LAK on r2SCAN geometries run on amorphous Ga-Zn mixed oxide with a molar Ga-to-Zn ratio of 1:2, Zn atom (bonded to 4 O at 1.89 to 2.06 Å), defect-free, melt-quenched sample 3 (remark: such values missed their lab check; a learned potential made the glass) finished: quadrupole coupling C_Q of ⁶⁷Zn = -22.8 MHz
r2SCAN+rVV10 run on adsorbed ruthenium cluster of 2 atoms on single-layer MoTe2, putative global minimum, unreacted with the surface (remark: this method missed its lab check; an atom lies within the surface; includes the cost of raising sunken adatoms to the surface; rests on an intact structure that is metastable against reacting with the surface; the flat form isn't level) finished: binding energy per atom against isolated adatoms (positive if bound) = -1.21 eV, energy to detach one atom as an isolated adatom = -2.42 eV